First-principles data

According to r²SCAN+rVV10, h-boron nitride [P6_3/mmc, #194] (+1.5% biaxial strain in (0001), no Poisson relaxation) has an E_strained − E_unstrained of 13.21 meV/atom and a mean in-plane normal stress in the tension-positive convention of 15.81 GPa.
According to DFT (PBE), Gd2ScAlO6 [P4/mmm, #123] has a volume per atom of 11.8 Å³ per atom.